Simulation summary

crystal; space group; system; functional; result; expt.
zinc-blende BeS; F-43m; -; DFT-r2SCAN; "mean κ_lat (T = 300 K) 149.7 W m⁻¹ K⁻¹; average lattice thermal conductivity of the isotopically pure crystal at 300 K 162.3 W m⁻¹ K⁻¹"; -
Al4PAs2Sb; R3m, no. 160; +1% uniaxial strain along [0001]; PET-MAD-S 1.6 (machine-learned potential); "mean κ_lat (T = 300 K) 30.93 W m⁻¹ K⁻¹; lattice thermal conductivity perpendicular to the c axis at 300 K 38.19 W m⁻¹ K⁻¹; average lattice thermal conductivity of the isotopically pure crystal at 300 K 31.19 W m⁻¹ K⁻¹"; -
zinc-blende MgTe; -; -; PET-OMat-S (machine-learned potential); "mean κ_lat (T = 300 K) 13.88 W m⁻¹ K⁻¹; average lattice thermal conductivity of the isotopically pure crystal at 300 K 14.36 W m⁻¹ K⁻¹"; -
wurtzite GaN; P6_3mc, no. 186; +4.5% shear strain between [11-20] and [1-100]; PET-OMAD-S+D3(BJ) (machine-learned potential); "mean κ_lat (T = 300 K) 213.5 W m⁻¹ K⁻¹; lattice thermal conductivity perpendicular to the c axis at 300 K 215.5 W m⁻¹ K⁻¹; lattice contribution to the c-axis thermal conductivity at 300 K 209.5 W m⁻¹ K⁻¹; average lattice thermal conductivity of the isotopically pure crystal at 300 K 280.1 W m⁻¹ K⁻¹"; "GaN (P63mc): thermal conductivity = 2 W/(cm K) (single crystal, 1e+18 carriers per cm³, in the basal plane, 298 K, n-type, laser flash); unstrained GaN (P63mc): thermal conductivity = 200 W/(m K) (along c); unstrained GaN (wurtzite, P63mc): thermal conductivity = 2.3 W/(cm K) (298 K)"
ZrS2; R-3m, no. 166; -; PET-OMat-S+D3(BJ) (machine-learned potential); "mean κ_lat (T = 300 K) 9.973 W m⁻¹ K⁻¹; lattice thermal conductivity perpendicular to the c axis at 300 K 13.38 W m⁻¹ K⁻¹; lattice contribution to the c-axis thermal conductivity at 300 K 3.161 W m⁻¹ K⁻¹; average lattice thermal conductivity of the isotopically pure crystal at 300 K 10.11 W m⁻¹ K⁻¹"; ZrS2 (P-3m1): thermal conductivity = 2.22 W/(m K)
Mg2SnSiN4; I-42m, no. 121; at 5 GPa; PET-OMAD-S (machine-learned potential); "mean κ_lat (T = 300 K) 50.30 W m⁻¹ K⁻¹; lattice thermal conductivity perpendicular to the c axis at 300 K 53.97 W m⁻¹ K⁻¹; lattice contribution to the c-axis thermal conductivity at 300 K 42.98 W m⁻¹ K⁻¹; average lattice thermal conductivity of the isotopically pure crystal at 300 K 56.24 W m⁻¹ K⁻¹"; -
SrClBr; P4/nmm, no. 129; -; PET-MAD-S 1.6 (machine-learned potential); "mean κ_lat (T = 300 K) 1.534 W m⁻¹ K⁻¹; lattice thermal conductivity perpendicular to the c axis at 300 K 1.583 W m⁻¹ K⁻¹; lattice contribution to the c-axis thermal conductivity at 300 K 1.437 W m⁻¹ K⁻¹; average lattice thermal conductivity of the isotopically pure crystal at 300 K 1.538 W m⁻¹ K⁻¹"; -
Mg2CdO3; P-3m1, no. 164; -; PET-MAD-S 1.6 (machine-learned potential); "mean κ_lat (T = 300 K) 9.268 W m⁻¹ K⁻¹; lattice thermal conductivity perpendicular to the c axis at 300 K 10.29 W m⁻¹ K⁻¹; lattice contribution to the c-axis thermal conductivity at 300 K 7.232 W m⁻¹ K⁻¹; average lattice thermal conductivity of the isotopically pure crystal at 300 K 9.549 W m⁻¹ K⁻¹"; -